{"compound": "tetragonal BaLi2Nb2O7", "space_group": "I4/mmm", "method": "TPSS", "remark": "doubtful: it includes the strain energy of another functional's geometry", "ΔHf [eV per atom]": -2.60}
{"compound": "monoclinic Cd4Hg2SeTe5", "space_group": "Cm", "method": "r²SCAN", "ΔHf [eV per atom]": -0.45}
{"compound": "NbW2MoSe8", "space_group": "Imm2", "method": "rev-vdW-DF2", "ΔHf [eV per atom]": -0.66}
{"compound": "tetragonal AuLuP2", "space_group": "P4/nmm", "method": "MACE-MPA-0 (machine-learned potential)", "ΔHf [eV per atom]": -0.65}
{"compound": "hexagonal Mo2S6W", "space_group": "P-6m2", "method": "r2SCAN+D3(BJ)", "ΔHf [eV per atom]": -1.02}
{"compound": "tetragonal In2RhV5", "space_group": "P-4m2", "method": "LDA", "remark": "doubtful: it includes the strain energy of another functional's geometry", "ΔHf [eV per atom]": -0.01}
{"compound": "tetragonal AuNb", "space_group": "P4/mmm", "method": "PBEsol", "ΔHf [eV per atom]": -0.16}
{"compound": "quaternary Heusler CoMnRhSn", "method": "RPA@PBEsol", "remark": "doubtful: it includes the strain energy of another functional's geometry", "ΔHf [eV per atom]": -0.36}